Simulation summary

Formula  Space group  Theory  Remark  Static dielectric constant
InGa$_{2}$Al$_{2}$As$_{5}$  I-4m2  PBEsol  doubtful  15